Q: What does r2SCAN on HSE06 geometries give for the Ca–Ge complex (Ca(Y)–Ge(Y)) in cubic yttria in Ia3̄, #206 (charge +2, spin 1, on the Y site with 6 O at a mean 2.28 Å and the Y site with 6 O at a mean 2.28 Å, about C1 symmetry)?
A: The net spin on all the Ca atoms is 0.00 electrons, the net spin on all the Ge atoms is -0.01 electrons, the net spin on all the O atoms is 2.06 electrons and the net spin on all the Y atoms is -0.05 electrons.